Task: estimate the r2SCAN result for orthorhombic CuPdLa2 (space group #38).
Answer: modulus of rigidity (G) 12 GPa and elastic modulus 33 GPa

Q: What does r2SCAN give for Cr3Te4 (space group C2/m)?
A: The modulus of rigidity (G) is 29 GPa and the elastic modulus is 73 GPa.

Q: What does r2SCAN give for Sr3Al2As4 (space group C2/c)?
A: The modulus of rigidity (G) is 30 GPa and the elastic modulus is 74 GPa.

Task: estimate the r2SCAN+rVV10 result for orthorhombic Cu2NdLa3Ba2O10 (space group #38).
Answer: modulus of rigidity (G) 61 GPa and elastic modulus 158 GPa

Task: estimate the r2SCAN+rVV10 result for Ca2Pd3O8 (space group C2/m).
Answer: modulus of rigidity (G) 46 GPa and elastic modulus 124 GPa

Q: What does r2SCAN+rVV10 give for monoclinic Al4SrO7 (space group #15)?
A: The modulus of rigidity (G) is 52 GPa and the elastic modulus is 136 GPa.

Q: What does r2SCAN give for monoclinic ordered NiGe0.5Si0.5 (space group #11)?
A: The modulus of rigidity (G) is 80 GPa and the elastic modulus is 206 GPa.

Task: estimate the r2SCAN result for monoclinic Mo2Pu2C3 (space group #12).
Answer: modulus of rigidity (G) 96 GPa and elastic modulus 237 GPa